Computed values

[DFT (r2SCAN)] ilmenite nickel titanate (#148), substitutional strontium impurity at the titanium site (Sr_Ti), substitution level 1/8 (remark: not the ground state): total spin moment m_s of the cell = 14 Bohr magnetons, highest spin magnetic moment among all atomic sites = 1.623 Bohr magnetons
[r2SCAN+D3(BJ)] GaIn3P3As (#38), neutral phosphorus vacancy (V_P) (next to 4 In), supercell size: 32 atoms (remark: doubtful): total spin moment m_s of the cell = 0.444 Bohr magnetons, highest spin magnetic moment among all atomic sites = 0.048 Bohr magnetons
[PBEsol+U] cesium tetraiodoferrate(III) (CsFeI4) (#14), substitutional tellurium impurity at the iodine site (Te_I) (site 4 of 4), substitution level 1/16 (remark: not the ground state): total spin moment m_s of the cell = 19 Bohr magnetons, highest spin magnetic moment among all atomic sites = 3.857 Bohr magnetons
[vdW-DF2] RuLaMgBaO6 (#82), substitutional rubidium impurity at the barium site (Rb_Ba), substitution level 1/4 (remark: not the ground state): total spin moment m_s of the cell = 11 Bohr magnetons, highest spin magnetic moment among all atomic sites = 1.730 Bohr magnetons
[DFT (PBEsol)] wollastonite-type calcium metagermanate, substitutional cadmium impurity at the germanium site (Cd_Ge) (site 2 of 3), substitution level 1/6: total spin moment m_s of the cell = 2 Bohr magnetons
[DFT (PBEsol)] FeLi2Br4 (#65), substitutional bismuth impurity at the iron site (Bi_Fe), substitution level 1/4: total spin moment m_s of the cell = 11 Bohr magnetons, highest spin magnetic moment among all atomic sites = 3.311 Bohr magnetons
[DFT (PBEsol)] CsLaPbF6 (P3), neutral F vacancy (8-fold site), 27-atom cell (remark: doubtful: the cell isn't fully relaxed): total spin moment m_s of the cell = 1 Bohr magnetons, highest spin magnetic moment among all atomic sites = 0.096 Bohr magnetons
[AM05] RbCs3Te2 (#115), neutral cesium vacancy (V_Cs) (site 2 of 3), supercell size: 24 atoms: total spin moment m_s of the cell = 0.999 Bohr magnetons, highest spin magnetic moment among all atomic sites = 0.081 Bohr magnetons